Computed values

| compound | space group | system | functional | remark | result | expt. |
|---|---|---|---|---|---|---|
| W2Mo7Pt3 | Pm | neutral Mo vacancy (site 3 of 4), 24-atom cell, from the pure elements | DFT (PBEsol) | - | formation energy 2.66 eV | - |
| rock-salt magnesium oxide | - | - | LDA+U | - | calculated widest gap near the Fermi level 4.731 eV; calculated gap between filled and empty levels 4.731 eV | band gap = 7.83 eV |
| Cu2Te2O5Cl2 | P-4 | Br substituting for Cl, 1 in 8 | r2SCAN+D4 | not the ground state | calculated widest gap near the Fermi level 1.140 eV; calculated gap between filled and empty levels 1.100 eV | - |
| delta-TaNO | - | (110) facet, d_slab = 9.7 Å | WC | - | ionization potential 6.28 eV | - |
| BaCrS2 | P4/nmm | (100) surface, 9.1 Å film | HSE06 hybrid DFT | doubtful: it includes the strain energy of another functional's geometry | surface energy 0.56 J/m2 | - |
| Sn2SiS4 | Cm | - | r2SCAN meta-GGA | doubtful: the cells may differ in a second way, such as a distortion that only some of them made, so their differences needn't come from the stated change | hole mass (harmonic mean over directions) 0.472 m_e | - |
| tetragonal Rb3PdF5 | No. 127 | O_F (next to 4 Rb), 1 of 20 replaced | HSE06 hybrid DFT | doubtful | calculated widest gap near the Fermi level 2.999 eV | - |
| tetragonal MgYGe | No. 139 | Sb_Ge, 1 of 10 replaced | DFT-LDA | - | density of states within about 0.4 eV of the Fermi level 0.347 states/eV per atom | - |
| tetragonal BaY4In5 | No. 123 | (110) facet, d_slab = 10.7 Å | WC | - | calculated band gap 0.00 eV | - |
| tetragonal Ca6LaTe8 | No. 139 | Vac_Te^× (6-fold site), simulation box of 30 atoms | HSE06 hybrid DFT | - | density of states within about 0.4 eV of the Fermi level 0.002 states/eV per atom | - |
| orthorhombic ordered Hf0.5Zr0.5Ge | No. 26 | (010) facet, d_slab = 10.7 Å | r2SCAN meta-GGA | - | work function 3.81 eV | - |
| rhombohedral Y4Zn3In | No. 166 | - | r2SCAN+SOC | - | density of states within about 0.4 eV of the Fermi level 0.694 states/eV per atom | - |
| hexagonal Zr5Ge3 | No. 193 | Mn_Zr (8-fold site), 1 of 20 replaced | DFT (PBEsol) | - | substitution energy 1.57 eV | - |
| trigonal KNaTeBr6 | No. 149 | (11-20) facet, d_slab = 3.7 Å | DFT (PBEsol) | - | work function 6.06 eV | - |
| orthorhombic NaGaCl4 (sodium tetrachlorogallate) | No. 19 | K_Na, 1 of 4 replaced | TM | - | calculated widest gap near the Fermi level 4.680 eV; calculated gap between filled and empty levels 4.680 eV | - |
| LiGaSi2O6 | C2/c | Sb substituting for Si, 1 in 8 | SOGGA | - | net spin moment of the cell 1 μB; largest spin moment on one atom 0.219 μB | - |
| tetragonal SrNiSnPb2 | No. 107 | - | PET-OMat-S (machine-learned potential) | - | elastic constant C44 7.27 GPa; highest zone-centre vibration of the computed cell 203.6 cm⁻¹; energy of mixing from SrNiPb3 and SrNiSn3 in the I4mm structure 11.68 meV/atom; Poisson's ratio (Hill average) 0.373; longitudinal speed of sound in a polycrystal 2.793 km/s; transverse speed of sound in a polycrystal 1.258 km/s | - |
| rhombohedral Ba3As | No. 166 | (11-20) facet, d_slab = 9.2 Å | MS-PBEl | - | calculated band gap 0.00 eV | - |
| trigonal ZnC | No. 164 | B_C, 1 of 18 replaced | rVV10 | - | density of states within about 0.4 eV of the Fermi level 0.150 states/eV per atom | - |
| rhombohedral SrBiO3 | No. 148 | (11-20) facet, d_slab = 9.1 Å | r2SCAN meta-GGA | - | electron affinity 4.24 eV | - |
| trigonal YSc2N3 | No. 164 | Sc_Y^×, 24-atom cell, chemical potentials of the pure elements | r2SCAN meta-GGA | - | formation energy -0.42 eV | - |
| CsMnCl3 | R3m | Cu substituting for Mn (site 2 of 3), 1 in 6 | BEEF-vdW | - | net spin moment of the cell 5.949 μB; largest spin moment on one atom 4.472 μB | - |
| rhombohedral Rb3K2AuBi2 | No. 166 | Vac_Au^×, 32-atom cell, chemical potentials of the pure elements | HSE06 hybrid DFT | - | formation energy 1.45 eV | - |
| tetragonal MgRh2Zn2 | No. 127 | (100) facet, d_slab = 10.3 Å | r2SCAN+SOC | - | work function 4.29 eV | - |